Simulation summary

| Crystal | Space group | System | Functional | Remark | Result |
|---|---|---|---|---|---|
| tetragonal CuZnCl4 | P-4m2 | - | DFT-r2SCAN | - | electronic density of states near the Fermi level (within about 0.2 eV) 0.448 states/eV per atom; spin polarization near the Fermi level -94.40 %; largest single-site spin moment (m_max) 0.544 μ_B |
| tetragonal NiAgCo2 | P4/mmm | - | DFT-PBE | doubtful | average Fermi velocity 2.402 10⁵ m/s |
| tetragonal RhNiAl2 | P4/mmm | - | DFT-PBE | - | a 2.959 Å; lattice parameter c 5.871 Å; density 6.962 g cm⁻³; average nearest-neighbor distance 2.539 Å; minimum distance from Rh to its nearest neighbors 2.591 Å; maximum first-shell bond length around rhodium 2.591 Å |
| tetragonal MgVO2S | P4/mmm | - | MACE-MPA-0 (machine-learned potential) | - | mean atomic volume 14.9 A^3/atom |
| Ag3Bi2ScSe6 | P-3m1 | - | PET-MAD-S 1.6 (machine-learned potential) | - | Hill-averaged shear modulus GH 19.53 GPa; aggregate Young's modulus Y (VRH) 52.94 GPa; C11 98.49 GPa; C12 47.20 GPa; C13 46.09 GPa; C33 76.48 GPa |
| trigonal In3GaSe2S2 | P3m1 | -3% biaxial strain parallel to (0001) | PBE+D3(BJ) | - | a 3.768 Å; lattice parameter c 16.59 Å; density 5.178 g cm⁻³; average nearest-neighbor distance 2.526 Å; minimum distance from S to its nearest neighbors 2.508 Å; maximum first-shell bond length around sulfur 2.511 Å |
| trigonal Hg2ZnS2Se | P3m1 | - | DFT-PBE | doubtful | lattice parameter c 10.35 Å |
| orthorhombic Ba2ZrTiO6 | Pmm2 | +1.5% axial strain along [001] at fixed cross-section | DFT-HSE06 | - | computed direct band gap 4.317 eV |
| In2TeSe | - | sheet, +1% biaxial strain in its plane | MACE-MPA-0 (machine-learned potential) | - | ΔE vs. the undeformed cell 1.137 meV/atom; average in-plane stress σ2D (+ tensile, − compressive) 0.298 N/m |
| monoclinic Li2TaNbO6 | C2/m | +2.4% axial strain along [100] at fixed cross-section | DFT-PBEsol | - | ΔE vs. the undeformed cell 3.730 meV/atom; tension-positive uniaxial stress 4.573 GPa |
| orthorhombic ordered PdGe0.5Si0.5 | Pmc21 | - | DFT-PBE | - | E_form -0.47 eV atom⁻¹ |
| Nb3Mo3Co7 | R3m | -1% uniaxial strain along [0001] | DFT (LDA) | - | mean atomic volume 12.4 A^3/atom |